First-principles data

## a shorted capacitor of wurtzite Al0.67Sc0.33N (0001) between Mo(110) electrodes, 8 cation planes thick, ordered alloy with zigzag chains of the rarer cation, bcc Mo strained to fit the film, abrupt single-domain model, polarized from bottom to top, with one N vacancy in the layer of cation plane 3 from the bottom, one per 83 Å², neutral cell
r2SCAN+rVV10 results
remark: not checked against measurements
defect formation energy of the vacancy (chemical potential from N₂ at 0 K, no correction applied): 4.70 eV
net electrons gained by the bottom electrode's host atoms from the defect (QTAIM): 0.28
defect-to-top-electrode electron transfer (Bader, electrode atoms only): 0.02

## a shorted capacitor of wurtzite Al0.67Sc0.33N (0001) between Al(111) electrodes, 8 cation planes thick, ordered alloy with zigzag chains of the rarer cation, fcc Al strained to fit the film, abrupt single-domain model, polarized from bottom to top, with one N vacancy in the layer of cation plane 3 from the bottom, one per 55 Å², neutral cell
LDA on r2SCAN+rVV10 geometries results
remark: not checked against measurements; an electrode reconstructed
defect formation energy of the vacancy (chemical potential from N₂ at 0 K, no correction applied): 4.79 eV

## W(110)/w-AlN(0001)/W(110) capacitor in short circuit, 8 cation planes thick, bcc W strained to fit the film, abrupt single-domain model, polarized from bottom to top, with one N vacancy in the outermost layer at the top interface, one per 42 Å², neutral cell
RPBE on r2SCAN+rVV10 geometries results
remark: not checked against measurements
defect formation energy of the vacancy (chemical potential from N₂ at 0 K, no correction applied): 2.93 eV